At the HSE06 hybrid DFT level, Ga<sub>2</sub>Mo<sub>3</sub>Te<sub>6</sub>W<sub>3</sub> (space group P-6) shows a theoretical direct band gap of 0.53 eV.
According to r²SCANh, ordered Hg<sub>0.3125</sub>Cd<sub>0.6875</sub>P<sub>2</sub> (space group P1) has a theoretical direct band gap of 1.11 eV, a theoretical band-gap energy (incl. SOC) of 1.11 eV and an energy relative to the most stable decomposition products of 12 meV atom⁻¹.
According to HSE06 hybrid DFT, CCa<sub>4</sub>N<sub>4</sub> (space group Pnma) has a theoretical direct band gap of 2.69 eV.
At the HSE06 hybrid DFT level, O<sub>4</sub>PbTi (space group C2/c) shows a theoretical direct band gap of 2.89 eV and a theoretical band-gap energy (incl. SOC) of 2.86 eV.